Calculated properties

Formula  Space group  Theory  Result
BaPbSi2O6  Cmcm  r²SCAN  εs 9.7
SrPtZn4  P-6m2  r²SCAN  magnetization M 0.00 μB per atom
ZrSb  Cmcm  r2SCAN, from the optical spectrum  intraband plasma energy ħω_p 2.17 eV
Ba6Ti7Ta9O42  Cm  r²SCAN  mass density 6.81 g/cm3; E_hull (compound itself excluded from the hull) -2 meV/atom; atomization energy per atom 7.00 eV atom⁻¹; density of states at the Fermi level 0.08 per eV per atom